Calculated properties

| formula | space group | theory | volume [Å³ per atom] |
|---|---|---|---|
| trigonal Sb2Sc3Te | P-3m1, #164 | HSE12 | 25.2 |